crystal, system, method, remark, initial-state contribution to the O 1s binding energy shift from the average over O atoms in the defect-free film [eV], initial-state oxygen 1s core-electron binding energy minus that of the same atom without the defect [eV]
a-InGaZnO4 (cooling rate 3 K/ps), "O atom (bonded to 3 In; 2.94 Å from the defect) at an O vacancy (charge 0; the missing O was bonded to 3 In and 1 Zn; nearest metals Zn at 1.7 Å, In at 1.8 Å, In at 2.6 Å, In at 3.1 Å and In at 3.3 Å)", r2SCAN meta-GGA, not checked against measurements; a learned potential made the glass; with the core hole its sign may differ, -0.58, -0.06
amorphous In-Ga-O with In:Ga = 1:5, "O atom (bonded to 2 In and 2 Ga; 3.84 Å from the defect) at interstitial H (charge -1; as a hydroxyl; nearest metals Ga at 2.4 Å, Ga at 2.7 Å, In at 2.7 Å, Ga at 2.9 Å and Ga at 3.6 Å)", r2SCAN meta-GGA, "not checked against measurements; a learned potential made the glass; metals trap two of the electrons, and in HSE06 such forms are almost never as stable as charge +1; includes a lasting rearrangement of the glass; without the cell's charged background, about 0.2 eV higher per unit of positive charge; with the core hole its sign may differ", -0.09, -0.11